Calculated properties

| Crystal | Symmetry | Case | Theory | Remark | Result |
|---|---|---|---|---|---|
| non-crystalline Ru$_{36}$W$_{54}$N$_{10}$ | - | melt-quenched, atoms at rest | r2SCAN + Kubo-Greenwood on PBEsol geometries | this method missed its lab check on glasses; a learned potential made the glass | ρ$_{res}$ 137 μΩ·cm |
| w-AlN | - | O$_{N}$–Ge$_{Al}$ center, charge -1, spin 1/2, about C1 symmetry, nucleus: Al with 1 O at 1.84 Å and 3 N at 1.90 to 1.96 Å, 2.77 Å from the atom with the most spin | DD-PBE0 on HSE06 geometries | this charge is never the stable one | site spin magnetisation (Voronoi-cell integration) 0.118 electrons |
| NO(ads) on Ru(0001) at a preadsorbed DMBD coverage of 1.3 nm⁻² | - | 1.59 nm² cell, dmbd: 2,3-dimethylbutadiene | optB88-vdW//rev-vdW-DF2 | the same calculation in rev-vdW-DF2 missed its lab check on clean surfaces; the clean surface's cell may differ in width | adsorption energy relative to that on the clean surface (positive = destabilized) -0.15 eV |
| dissociation of adsorbed CoCl$_{2}$ into adsorbed CoCl and Cl on the Co-covered, Si-terminated CoSi$_{2}$(111) surface (5.4 Co nm⁻²) | - | 1.12 nm² cell | rev-vdW-DF2 | this method missed its lab check on clean surfaces' barriers | activation energy (E$_{a}$) relative to the adsorbed reactant state 0.48 eV; reverse activation barrier from the separately adsorbed products 0.28 eV; apparent activation barrier, referenced to the gas-phase reactant -3.51 eV; transition-state energy relative to that on the clean surface, both referenced to the gas phase -0.19 eV |
| free-standing (001) slab of monoclinic (P21/c) ZrO$_{2}$ with 6 cation layers | - | 2×1 cell, bare, doped with 1 Al for Zr and 1 F for O per 54 Å² cell, dopants in the middle layers | r2SCAN+rVV10 | not checked against measurements; the k-mesh can miss a band edge | higher of the two faces' vacuum levels minus the valence band edge energy 8.17 eV; ionization energy (IE) on the side with the lower vacuum energy 8.05 eV; higher-vacuum-level-side electron affinity 3.96 eV; electron affinity of the surface with the lower vacuum level 3.84 eV; calculated electronic band gap (counting any surface states) 4.22 eV |
| indium gallium oxide (amorphous, 2 In per 1 Ga) | - | In atom (bonded to 6 O; to 5 O without the defect; 3.85 Å from the defect) at an O vacancy (charge 0; the missing O was bonded to 2 In and 2 Ga; nearest metals In at 1.7 Å, Ga at 1.7 Å, In at 2.1 Å, Ga at 2.9 Å and Ga at 3.6 Å) | LAK on r2SCAN geometries | such values missed their lab check, which had only other elements; a learned potential made the glass; includes a lasting rearrangement of the glass | ¹¹⁵In NMR quadrupolar coupling parameter C_Q 105 MHz |
| amorphous In-Ga-Zn-O (In:Ga:Zn = 10:1:1) | - | H atom (neighbours Ga at 1.61 Å (which has 3 O); nearest O at 2.68 and 2.79 Å) at an O vacancy holding one H (charge 0; as H on metal; the missing O was bonded to 2 In and 1 Ga; nearest metals Ga at 2.1 Å, In at 2.4 Å, In at 2.8 Å, In at 3.2 Å and In at 3.5 Å) | LAK on r2SCAN geometries | a learned potential made the glass; it may ionize in a larger cell; this form is never the stable one in HSE06 | integrated s spin density within the atom's PAW sphere 0.007 electrons |
| indium zinc oxide (amorphous, 2 In per 1 Zn) | - | O atom (bonded to 2 In and 2 Zn; 2.75 Å from the defect) at an O vacancy holding two H (charge +2; as one H on metal and a hydroxyl; the missing O was bonded to 3 In and 1 Zn; nearest metals In at 2.1 Å, In at 2.1 Å, In at 2.6 Å, Zn at 2.9 Å and In at 3.2 Å) | r2SCAN | such values missed their lab check; a learned potential made the glass | ¹⁷O QCC (C_Q) -2.15 MHz; EFG asymmetry parameter η 0.60 |
| indium gallium oxide (amorphous, 1 In per 2 Ga) | - | Ga atom (bonded to 4 O; 2.41 Å from the defect) at an O vacancy (charge +2; the missing O was bonded to 1 In and 2 Ga; nearest metals Ga at 2.4 Å, In at 2.5 Å, Ga at 2.5 Å, In at 3.1 Å and Ga at 3.6 Å) | r2SCAN | not checked against measurements; a learned potential made the glass; includes a lasting rearrangement of the glass; without the cell's charged background, about 0.2 eV higher per unit of positive charge; with the core hole its sign may differ | Ga 1s XPS binding energy shift (initial-state approximation) referenced to the mean of all Ga sites in the defect-free film 0.20 eV; initial-state Ga 1s core-level shift (CLS) from the same atom's binding energy in the pristine structure 0.31 eV |
| bare TiO$_{2}$(110) in the rutile structure | - | ordered monolayer of the thiol C10H5F17S (R-SH → RS* + H*, R = 1H,1H,2H,2H-perfluorodecyl, H* on a surface anion), 2.09 molecules per nm², 2 per cell | optB88-vdW on rev-vdW-DF2 geometries | not checked against measurements; sensitive to the slab's thickness | average reaction energy per adsorbate (uncoated surface and gas as reference, negative = favourable) -2.12 eV |
| α-cristobalite SiO2(101) with 4.9 single silanols per nm² | - | reaction O-W(NtBu)2(NMe2)* + H2 → O-WH(NtBu)2* + HNMe2 (co-reactant's ligand exchange; following O-H* + W(NtBu)2(NMe2)2 → O-W(NtBu)2(NMe2)* + HNMe2; the grafted W is bonded to one O of the surface), 1.63 nm² cell | rev-vdW-DF2//r2SCAN+rVV10 | not checked against measurements | adsorption energy E$_{ads}$ of the reactant (negative = exothermic) -0.09 eV; final-state energy with the by-product desorbed, referenced to the isolated reactants 0.95 eV; energy of the separated products relative to the separated reactants for the best site identified 0.85 eV; ΔE (separated reactants → adsorbed products, before desorption) -0.21 eV; desorption energy of the gas-phase product 1.16 eV |
| hexagonal GaN | - | N$_{i}$–P$_{N}$ center, charge 0, spin 1/2, about Cs symmetry | DD-PBE0 on HSE06 geometries | - | spin population summed over all Ga atoms 0.08 electrons; spin population summed over all N atoms 0.33 electrons; spin population summed over all P atoms 0.59 electrons |
| amorphous La2Si2O7 | - | reaction Si-O + NH3 → Si-NH2 + H-O of one molecule with one Si-O bond, at one 1.61 Å bond picked as typical, with the attacked Si bonded to 4 O, and the leaving O to 1 Si and 2 La at angles of 95° and 139° to the bond | PBE0-D3(BJ) on r2SCAN+rVV10 geometries | a learned potential made the glass | calculated zone-center band gap of the bare supercell before adding the molecule 6.96 eV; calculated Γ-point electronic gap of the cell in the initial state (molecule in place, not yet reacted) 6.91 eV |
| the aqueous half-reaction [TiOCl2(H2O)3] + H⁺ + e⁻ ⇌ [TiCl2(OH)(H2O)3] | - | - | ωB97M-V/SMD//B3LYP-D4 with no outer waters | this method missed its lab check; the method's mean absolute error on like measurements is 0.49 V; a structure keeps a stray imaginary mode | standard reduction potential E° versus the standard hydrogen electrode 0.28 V |
| zincblende GeSi | F-43m | Hg$_{Si}$ center, an ordered alloy, charge 0, spin 1, about C3v symmetry, nucleus: Si with 4 Ge at 2.36 to 2.41 Å, 2.36 Å from the atom with the most spin, mean of 3 alike | HSE06 | the ground state is unsure | site spin magnetisation (Voronoi-cell integration) 0.010 electrons; PAW-sphere s spin population of the atom -0.001 electrons; p-orbital spin population in the atom's PAW sphere 0.001 electrons; d contribution to the site's PAW-sphere spin magnetisation 0.002 electrons |
| pristine β-Ga$_{2}$O$_{3}$(010) | - | Si atom (in SiH2; bonded to 2 H, and to 2 O of the surface) of reacted SiH2I2 (split into SiH2 (on O) and 2 × I (on Ga)), coverage 0.73 per nm² | HSE06 ΔSCF on r2SCAN+rVV10 geometries | not checked against measurements; the surface is metastable, as it has a lower form; other products may be lower | Si 2p3/2 core-level shift relative to Si bonded to 2 H and 2 I in gas-phase SiH$_{2}$I$_{2}$ 0.03 eV |
| one Zr-for-Si substitution 1.5 Å deep in IrSi(011) with Si termination | - | axes b < a < c | BEEF-vdW on rescaled rev-vdW-DF2 geometries | the same calculation in rev-vdW-DF2 missed its lab check on pure metals; a whole plane shifted sideways, so it may depend on the slab's size | substitution energy E$_{sub}$ (Zr on the Si site, elemental solid reference states) 0.74 eV |
| interstitial B at the metastable form of the coincidence interface of Si-terminated NiSi2(111) with N-terminated TiN(111) | - | one solute atom per 0.88 nm², matched at 7:12 surface cells, rotated by 10.9°, TiN strained by -2.8% and -2.8% | RPBE | the same calculation in r2SCAN missed its lab check; an idealized interface, with no sites tried inside the TiN; the clean interface may be only metastable; the conductor would break within itself first; the fracture surfaces are metastable | Rice-Wang change in cleavage work per impurity atom (negative when embrittling), impurity left on the TiN side of the cleaved interface -2.28 eV |
| β-Si3N4 | P63/m | Al on Si's site next to C on Si's site, net spin 1 μB at charge -2 and 0 μB at charge -3 | HSE06 | the pair isn't bound at some charges; such energies were too low in their lab check | vertical electron photoionization energy of the defect in charge state -3 2.99 eV; vertical emission energy for recombination of a valence band hole with the defect in charge state -3 2.78 eV |
| interstitial N near the interface of amorphous HfO2 on amorphous In3GaZn2O8 | - | 0.6 Å into the amorphous In3GaZn2O8 from interface 2, bonded to 2 O at charge +3, bonded to 2 Hf + 1 In + 1 O at charge -1 | HSE06 | one site in one model; this method missed its lab check | isotropic HFCC (14N) of the atom with the largest spin population, charge state +2 30.9 MHz |
| SiMe3Cl adsorbed on bare amorphous Al2O3 | - | coverage 0.90 per nm², reacted: split into SiC3H9 (on O) and Cl (on Al), 1 Si-Cl bond opened | ωB97M-V//r2SCAN+rVV10 | not checked against measurements; one small patch, and a learned potential made the glass; other products may be lower | energy of reactive adsorption from the gas phase, negative for exothermic adsorption -2.44 eV |
| first transition state in the aqueous cleavage of the Ge-Ge bond of Ge(OGeH3)2(GeH3)-GeH3 (a cluster model of germanium under its native oxide) by water | - | 3 further explicit waters, in pure water, associative path; at this point: Ge-O forms and 2 H transfers | B3LYP-D4/C-PCM | - | distance between the central Ge and the leaving Ge 2.460 Å; magnitude of the imaginary wavenumber 811 cm⁻¹; forming Ge–O bond distance 2.057 Å; bond angle between the attacking and departing groups 86 degrees |
| splitting of chemisorbed C$_{2}$H$_{2}$ into adsorbed CHC and a hydrogen adatom on Al-terminated NiAl(100) | - | - | rev-vdW-DF2 | - | transition-state C–H bond length for the bond being broken 1.76 Å; ν$_{imag}$ of the transition state (magnitude, slab frozen) 774 cm⁻¹; net charge on the adsorbate at the saddle point (Bader partitioning) -2.66 e; ZPE correction to the forward barrier -0.13 eV |
| gallium zinc oxide (amorphous, 5 Ga per 1 Zn) | - | Ga atom (with a share of the trapped electrons; neighbours O at 1.92, 1.95 and 1.96 Å; nearest metal Zn at 2.43 Å; 3.13 Å from the defect) at interstitial H (charge -1; as a hydroxyl; nearest metals Ga at 2.3 Å, Ga at 2.4 Å, Ga at 2.6 Å, Zn at 2.7 Å and Ga at 3.1 Å) | LAK on r2SCAN geometries | such values missed their lab check; a learned potential made the glass; metals trap two of the electrons | ⁷¹Ga QCC (C_Q) -23.1 MHz; EFG asymmetry parameter η 0.23 |
| antiparallel bilayer of CdI2-type ZnCl2 in AbC CbA stacking | - | sites lettered from the bottom, anions in capitals | LDA | not checked against measurements | E − E(AbC AcB) 35.24 meV per unit cell; vertical separation between the closest atomic planes of neighboring layers 3.570 Å |
| gaseous LaCl2(OMe) | - | name: dichloro(methoxo)lanthanum | G0W0@ωB97X-D3(BJ)//ωB97X-D3(BJ) | not checked against measurements | electron binding energy of occupied level 7, numbered downward from the highest with degenerate levels taken together 11.8 eV; electron binding energy of occupied level 8, numbered downward from the highest with degenerate levels taken together 14.7 eV; electron binding energy of occupied level 9, numbered downward from the highest with degenerate levels taken together 15.5 eV; electron binding energy of occupied level 10, numbered downward from the highest with degenerate levels taken together 21.6 eV; electron binding energy of occupied level 11, numbered downward from the highest with degenerate levels taken together 23.0 eV; electron binding energy of occupied level 12, numbered downward from the highest with degenerate levels taken together 26.4 eV |
| Re atom occupying an Ti site in amorphous Ti$_{47}$N$_{33}$O$_{20}$ | - | mean over sites | RPBE on r2SCAN geometries | not checked against measurements; a learned potential made the glass; the electronic state varies in some hops; sites were chosen for an easy hop of the host's atom | barrier to jump into a neighbouring Ti vacancy 1.79 eV; excess activation energy of vacancy-mediated hopping over Ti's own (hop barrier difference less vacancy binding) 0.87 eV |
| indium zinc oxide (amorphous, 1 In per 1 Zn) | - | hydroxyl's O at an O vacancy holding two H (charge +2) | LAK ΔSCF on r2SCAN geometries | a learned potential made the glass; without the cell's charged background, about 0.2 eV higher per unit of positive charge; some sites aren't minima in HSE06; some sites include a lasting rearrangement of the glass | mean O 1s binding energy of 7 sites minus that of all O atoms in the defect-free film 1.66 eV; ΔBE(O 1s) relative to the O mean in the defect-free film (min of 7 sites) 1.47 eV; O 1s BE shift vs. the defect-free film's O mean (highest of 7 sites) 2.03 eV |
| indium zinc oxide (amorphous, 1 In per 5 Zn) | - | O atom (bonded to 4 Zn; 3.83 Å from the defect) at interstitial H (charge +1; as a hydroxyl; nearest metals Zn at 2.2 Å, Zn at 2.4 Å, Zn at 2.4 Å, Zn at 2.7 Å and In at 2.7 Å) | r2SCAN | not checked against measurements; a learned potential made the glass; includes a lasting rearrangement of the glass; without the cell's charged background, about 0.2 eV higher per unit of positive charge; with the core hole its sign may differ | O 1s XPS binding energy shift (initial-state approximation) referenced to the mean of all O sites in the defect-free film -0.09 eV; initial-state O 1s core-level shift (CLS) from the same atom's binding energy in the pristine structure 0.16 eV |
| BeSe | F-43m | in shear on (111) along [1-10], other stresses relaxed | r2SCAN | - | relative change in shear-plane spacing at 21% shear strain 0.8 %; relative change in shear-plane spacing at 24.5% shear strain 0.9 %; relative change in shear-plane spacing at 28% shear strain 0.9 %; relative change in shear-plane spacing at 31.5% shear strain 1.0 %; relative change in shear-plane spacing at 35% shear strain 1.1 %; relative change in shear-plane spacing at 36.8% shear strain 1.4 % |
| reaction Rh(EtCp)(chd)* + O* → Rh(cyclo[CH2CHCHCHCHCH])(EtCp)* + OH* on Rh(100) | - | chd: 1,3-cyclohexadiene | RPBE//rev-vdW-DF2 | - | reaction barrier referenced to the separately adsorbed reactants 1.21 eV |
| Mo | Im-3m | decohesion at a (100) layer of cadmium atoms substituting for molybdenum, 2.52 Cd per nm² or 1 per 4 primitive cells of the plane, neutral cell, cut between atomic planes 1.58 Å apart | r2SCAN+rVV10 on r2SCAN geometries | the same calculation in r2SCAN missed its lab check; r2SCAN probably overstates the clean faces' magnetism | change in relaxed work of separation per Cd atom (bulk-to-surface segregation energy, negative if embrittling) -3.07 eV; relative change in relaxed W$_{sep}$ vs. the pure crystal -16.5 % |